| crystal | symmetry | system | method | result |
|---|---|---|---|---|
| Re2RuAl2 | I4/mmm | - | r²SCAN | density 12.59 g/cm³; energy above competing phases -10 meV/atom; cohesive energy 6.20 eV/atom; states at Fermi level 0.49 per eV per atom |
| Na3AlCr2O6 | Cm, no. 8 | - | PBE | energy of formation -2.06 eV/atom |
| Cs2LuInBr6 | P2_1/c, no. 14 | - | HSE06 | calculated least direct gap 3.88 eV |
| CaAu2Al2 | P4/nmm, no. 129 | - | r²SCAN | energy of formation -0.69 eV/atom |
| CsAuO2 | Pmmm, no. 47 | - | r²SCAN | net moment 0.00 μB/atom |
| Mn2SnO4 | Fd-3m | - | r2SCAN+U | energy of formation -1.92 eV/atom |
| NaLiSr2F6 | P2_1/c, no. 14 | - | r²SCAN | density 4.02 g/cm³; energy above competing phases 55 meV/atom; cohesive energy 4.87 eV/atom |
| Sc2Bi | P63/mmc | no spin | r²SCAN | bulk modulus 67 GPa |